| crystal | case | functional | remark | result |
|---|---|---|---|---|
| initially bare α-Al2O3(0001), after replacing 2.9 O per nm² by S | reaction O(surface) + 1/2 S2(g) → S(surface) + 1/2 O2(g), simulation cell with a 1.37 nm² cross-section parallel to the surface | RPBE//r²SCAN+rVV10 | not checked against measurements; a rebuilt layer, which a real surface needn't reach | mean reaction energy (from zero up to this coverage) 1.72 eV |
| (101) face of alpha-cristobalite (SiO2) bearing 4.9 fluorine atoms per square nanometer | surface F atom (bonded to Zr of the adsorbate; 0.7 Å above the adsorbate-free surface's top heavy atom) beside reacted ZrCp(NMe2)3 (split into C9H17FN2Zr (with F from the slab, with no bond to the surface) and C2H6N (on Si)), surface coverage 0.61 nm⁻² | r²SCAN ΔSCF on r²SCAN+rVV10 geometries | its lab check passed, but had no case like this; other products may be lower | core-level F 1s binding energy (from the vacuum level of the adsorbate-free surface, calibrated to one measured line) 689.80 eV |